DFT results

Formula	Space group	Method	Calculated Eg (direct) [eV]
uranyl chloride	R-3m	HSE06+D3(BJ)	4.024